ScC$_6$As in P6$_3$mc | r²SCAN | maximum electromechanical coupling coefficient k_t²: 1.3 % | maximum longitudinal piezoelectric stress coefficient: 0.23 C/m2 | largest thin-film transverse piezoelectric coefficient e31,f: 0.35 C/m2 | (e$_{31}$,f²/ε)_max: 2.1 GPa | piezoelectric d coefficient for hydrostatic loading: 1.1 pC/N | lowest principal piezoelectric d coefficient (E ∥ polar axis): -1.5 pC/N
Zn2SiO4 in Pmn21 | r²SCAN | maximum electromechanical coupling coefficient k_t²: 5.9 % | d$_{33}$,max: 7.6 pC/N | maximum longitudinal piezoelectric stress coefficient: 0.73 C/m2 | largest thin-film transverse piezoelectric coefficient e31,f: 0.69 C/m2 | g$_{33}$,max: 121.1 mV m/N | (e$_{31}$,f²/ε)_max: 8.1 GPa